Computed values

hybrid DFT (HSE06) gives interstitial carbon near the interfaces of SiO2 with the two polar faces of 4H-SiC (model 3) (0.9 Å into the amorphous SiO2 from interface 1, the Si face, (0001), of 4H-SiC against SiO2, bonded to 1 C + 1 H at charge +2, bonded to 1 C + 1 H + 1 Si at charge -2) (remark: one site in one model; the defect moves or rebonds away from this site; this method missed its lab check) a thermodynamic transition level ε(+1/0) relative to the valence band maximum of amorphous SiO2 of 3.54 eV and a (+1/0) charge transition level below the CBM of amorphous SiO2 of 3.93 eV.